| formula | space group | case | theory | remark | result |
|---|---|---|---|---|---|
| KNaCa2F2Br4 | No. 38 | - | SevenNet-0 (machine-learned potential) | - | shear modulus (Hill average) 8.80 GPa; Young's modulus (Hill average) 23.16 GPa; Poisson's ratio (Hill average) 0.317; longitudinal speed of sound in a polycrystal 3.352 km/s; transverse speed of sound in a polycrystal 1.737 km/s; elastic Debye temperature 189.6 K |
| ScAlF6 | Fm-3m | - | r2SCAN meta-GGA | doubtful | electron effective mass 6.72 electron masses |
| Na2GeTeO6 | No. 148 | - | CAM-B3LYP+SOC | without LO-TO splitting | highest zone-center phonon 886 cm⁻¹ |
| Cs3TeO4F | No. 215 | - | HSE06+BSE | - | binding energy of the lowest direct exciton 2.637 eV; energy of the lowest bright exciton 3.562 eV |
| Sr2MoO5 | No. 5 | at 6 GPa | HSE06 hybrid DFT | - | lattice constant a 10.43 Å; lattice constant b 4.481 Å; lattice constant c 6.459 Å; density 4.585 g/cm³; mean distance to the nearest neighbour 1.963 Å; mean distance from the Sr site to its 6 nearest neighbours 2.457 Å |
| Cu2SnS3 | No. 44 | +2% biaxial strain in the (001) plane | PBEsol+D3(BJ) | - | density of states within about 0.2 eV of the Fermi level 0.077 states/eV per atom |
| CaAl | P63/mmc | - | BEEF-vdW | - | volume 31 Å³ per atom |
| BeCd2Se3 | No. 156 | - | PET-OMat-S (machine-learned potential) | - | elastic constant C44 17.51 GPa; Poisson's ratio (Hill average) 0.342; longitudinal speed of sound in a polycrystal 3.805 km/s; transverse speed of sound in a polycrystal 1.867 km/s; elastic Debye temperature 212.0 K |